| formula | system | method | remark | rms EPR linewidth ΔB_rms (whole pattern, In, Ga and H hyperfine structure) [mT] | rms EPR linewidth ΔB_rms (whole pattern, In, Ga and H hyperfine structure, top-contributing nucleus left out) [mT] | PR_spin (fraction of cell, ≈170 atoms) |
|---|---|---|---|---|---|---|
| low-density amorphous InGaZnO4 (5.53 g/cm³) | O vacancy holding one H (charge 0; as H on metal; the missing O was bonded to 3 In and 1 Ga; nearest metals In at 1.9 Å, Zn at 2.1 Å, In at 2.3 Å, Ga at 3.0 Å and Ga at 3.5 Å) | HSE06 on r²SCAN geometries | not checked against measurements; a learned potential made the glass; this form is never the stable one in HSE06 | 435.0 | 59.5 | 0.037 |